Computed values

Calculations on In2P2S6 (R3) with DFT-HSE06 yield a calculated band gap of 1.4 eV.
With GW (G₀W₀@r2SCAN), we obtain for Rb2AgAs (Cmcm) (start: r²SCAN) a calculated band gap of 2.2 eV.
With GW (G₀W₀@r2SCAN), we obtain for HfS3Sn (Pnma, no. 62) (start: r²SCAN) a calculated band gap of 2.2 eV.
Calculations on NbO(PO4) (niobyl phosphate) (P4/n, no. 85) with DFT-HSE06 yield a calculated band gap of 5.0 eV.